{"compound": "ScNb4Fe5", "space_group": "P4/mmm", "system": "+2.4% uniaxial strain along [100], other dimensions held", "method": "SevenNet-l3i5 (machine-learned potential)", "ΔE vs. the undeformed cell [meV/atom]": 5.370, "stress along the uniaxial loading direction (positive for tension) [GPa]": 4.818}
{"compound": "TiCo₃ intermetallic", "space_group": "I4/mmm", "method": "DFT (r2SCAN)", "remark": "doubtful", "density of states within about 0.2 eV of the Fermi energy [states/eV per atom]": 0.821, "Fermi-surface average of v_F [10⁵ m/s]": 2.872, "spin polarization near E_F [%]": -65.79, "Voigt–Reuss–Hill shear modulus [GPa]": 41.93, "Hill-averaged Young's modulus [GPa]": 116.8, "c11 [GPa]": 192.3}
{"compound": "MgMnSi", "space_group": "P4/nmm", "system": "+2.4% uniaxial strain along [001], other dimensions held", "method": "DFT-PBEsol", "density of states within about 0.2 eV of the Fermi energy [states/eV per atom]": 0.518, "spin polarization near E_F [%]": -6.30, "maximum spin magnetic moment on a single atom [μB]": 1.879, "magneto-crystalline anisotropy energy per atom (positive values indicate an easy axis) [meV/atom]": 0.082, "K_u [MJ/m³]": 0.845, "orbital contribution to the magnetic moment of the most magnetic element [μB]": 0.024}
{"compound": "O₇PRh₃", "space_group": "R3m", "system": "keeping the Co₃PO₇ lattice", "method": "DFT (r2SCAN)", "density of states within about 0.4 eV of the Fermi energy [states/eV per atom]": 0.383}
{"compound": "Cl₂CoF₂Na₂", "space_group": "C2/m", "system": "up-up-down-down antiferromagnetic order", "method": "hybrid DFT (HSE06)", "computed bandgap energy [eV]": 4.65}
{"compound": "NaAlSi (sodium aluminum silicide)", "space_group": "P4/nmm", "method": "DFT (r2SCAN)", "density of states within about 0.2 eV of the Fermi energy [states/eV per atom]": 0.104}
{"compound": "Cs₂CaZn₂S₄ (cesium calcium zinc sulfide)", "space_group": "C2/m", "system": "+1% uniaxial deformation along [010]", "method": "DFT (r2SCAN)", "mean atomic volume [Å3/atom]": 26.8}
{"compound": "WPt₃S₈ (tungsten platinum sulfide)", "space_group": "C2/m", "method": "GFN1-xTB (tight binding)", "density of states within about 0.4 eV of the Fermi energy [states/eV per atom]": 0.293}